Calculated properties

r²SCAN run on orthorhombic RuIrCo3 (space group Imm2, #44), (010) surface, 5.3 Å thick film (remark: doubtful) finished: electron work function = 4.7 eV
WC run on orthorhombic Ag13In3 (space group Amm2, #38), V_Ag^0 defect (site 5 of 7), 32 atoms per supercell finished: electronic density of states near the Fermi level (within about 0.4 eV) = 0.271 states/eV per atom
LDA+U run on trigonal CoAs2O6 (space group P-31m, #162) (remark: not the ground state) finished: net magnetization = 0.3 μB/atom
GGA-PBEsol run on rhombohedral BaPd2Ge (space group R-3m, #166) finished: mean atomic volume = 23 Å³/atom
r2SCAN+SOC run on AgIn5 (space group P4/mmm) finished: electronic density of states near the Fermi level (within about 0.4 eV) = 0.417 states/eV per atom
N12 run on CaRuPb2O6 (space group P21/c) finished: electronic density of states near the Fermi level (within about 0.4 eV) = 0.391 states/eV per atom, electron spin polarization in an energy window around EF = 13.04 %, maximum atom-resolved spin moment = 1.066 μ_B
WC run on tetragonal Ag5Cu3 (space group I4mm, #107), (100) surface, 9.9 Å thick film finished: electronic density of states near the Fermi level (within about 0.2 eV) = 0.276 states/eV per atom
WC run on Pt3NiCu4 (space group Amm2), neutral Pt vacancy (next to 5 Cu, 1 Ni and 6 Pt), 32-atom cell finished: electronic density of states near the Fermi level (within about 0.4 eV) = 0.961 states/eV per atom, electron spin polarization in an energy window around EF = -11.76 %, total spin magnetic moment of the cell = 1.438 μ_B, maximum atom-resolved spin moment = 0.389 μ_B
r2SCAN+D3(BJ) run on stannite-type Cu2HgSnTe4 finished: calculated energy separation between the highest filled and lowest empty states = 0.000 eV
r²SCAN run on MnNi2 (space group I41/amd), (001) surface, 5.4 Å film finished: net magnetization = 1.8 μB/atom
HSE run on orthorhombic Fe5CoPt4 (space group Pmmm, #47) finished: net magnetization = 2.0 μB/atom
GGA-PBEsol run on monoclinic Au6Ag2Zn3 (space group C2/m, #12), (100) surface, 9.2 Å thick film finished: electron work function = 4.7 eV
r2SCAN+rVV10 run on NbWMo2Se8 (space group Imm2), neutral Se vacancy (site 3 of 4), 24-atom cell finished: mean outward relaxation of the nearest neighbours around the defect = -0.026 Å, maximum host-atom displacement Δr_max = 0.041 Å
r²SCAN run on hexagonal SrLa2Cu6 (space group P6/mmm, #191), (10-10) surface, 19.1 Å thick film finished: surface energy per unit area = 1.2 J/m²
r²SCAN run on cubic Ti4As3 (space group I-43d, #220), Ga_As defect, 1 out of 12 finished: electronic density of states near the Fermi level (within about 0.4 eV) = 0.701 states/eV per atom
revTPSS run on Ca2MgV2O8 (space group R-3m) (remark: doubtful: it includes the strain energy of another functional's geometry) finished: ΔHf = -2.6 eV per atom
SOGGA run on tetragonal Fe2AlSi (space group P4/mmm, #123), Co_Fe defect, 1 out of 16 (remark: doubtful: it includes the strain energy of another functional's geometry) finished: substitution energy E_sub = -0.4 eV
r²SCAN run on SrZn3Sb3 (space group R-3), neutral Zn interstitial, 28-atom cell, from the pure elements finished: formation energy E_f = -0.4 eV
r2SCAN+rVV10 run on rhombohedral TiSTe (space group R-3m, #166) finished: calculated electronic band gap = 0.0 eV
rev-vdW-DF2 run on Ba2NiP (space group R3m) finished: electronic density of states near the Fermi level (within about 0.2 eV) = 0.658 states/eV per atom, ⟨vF⟩ = 3.546 10⁵ m/s
PET-MAD-S 1.6 (machine-learned potential) run on triclinic Cs6Sn2BiSb5 (space group P1, #1) finished: compression modulus = 16 GPa
r²SCAN run on NiAs-type AlP, (11-20) surface, 5.4 Å thick film finished: surface energy per unit area = 1.1 J/m²
HSE12+SOC run on tetragonal Y3Au2Al (space group P4/mmm, #123) finished: electronic density of states near the Fermi level (within about 0.4 eV) = 0.383 states/eV per atom
HISS+SOC run on monoclinic Ta2SnO6 (space group C2/m, #12), (110) surface, 3.5 Å thick film (remark: doubtful: it includes the strain energy of another functional's geometry) finished: surface energy per unit area = 0.7 J/m²
HISS+SOC run on tetragonal ordered Hg0.4Zn0.6S0.8Se0.2 (space group I-4m2, #119), (100) surface, 5.9 Å thick film finished: ionization potential = 6.5 eV
DD-r2SCANH run on trigonal ordered Cs0.5Rb0.5CdSb (space group P-3m1, #164), Ge_Sb defect, 1 out of 8 (remark: doubtful: the run may have ended in a false, metastable or unconverged electronic or spin state) finished: calculated widest band gap in the vicinity of the Fermi level = 0.516 eV, calculated energy separation between the highest filled and lowest empty states = 0.000 eV, total spin magnetic moment of the cell = 0.000 μ_B, maximum atom-resolved spin moment = 0.000 μ_B
PBEsol+D3(BJ) run on trigonal La2H2Cl3I (space group P3m1, #156), Cl_i^0 defect, pure-element reservoirs, 32-atom supercell (remark: doubtful: it includes the strain energy of another functional's geometry) finished: formation energy E_f = 0.7 eV
sX-LDA run on rhombohedral BiInMn2O6 (space group R3, #146), Co_Mn defect (site 1 of 2), 1 out of 8 finished: calculated widest band gap in the vicinity of the Fermi level = 0.414 eV, calculated energy separation between the highest filled and lowest empty states = 0.000 eV, total spin magnetic moment of the cell = 28 μ_B, maximum atom-resolved spin moment = 4.479 μ_B
mBEEF run on Ag15In4Bi (space group P4/mmm), neutral In vacancy (site 2 of 2), 40-atom cell finished: electronic density of states near the Fermi level (within about 0.4 eV) = 0.302 states/eV per atom
GGA-PBEsol run on Fe6Co2N, (101) slab, thickness ≈ 8 Å, indices referred to the ordered cell finished: electronic density of states near the Fermi level (within about 0.2 eV) = 0.997 states/eV per atom, electron spin polarization in an energy window around EF = -44.31 %, maximum atom-resolved spin moment = 2.369 μ_B
HSE run on tetragonal Y2Pt2Sn (space group P4/mbm, #127), (100) surface, 11.4 Å thick film finished: electron work function = 3.1 eV
GGA-PBEsol run on cubic Zr6In2N (space group Fm-3m, #225), (111) surface, 10.3 Å thick film finished: surface energy per unit area = 1.7 J/m²